First-principles data

Task: estimate the LDA result for Y2InCu3O6 (C2/m) (remark: doubtful: it includes the strain energy of another functional's geometry).
Answer: energy of mixing from YCuO2 and InCuO2 in the R-3m structure 25.48 meV/atom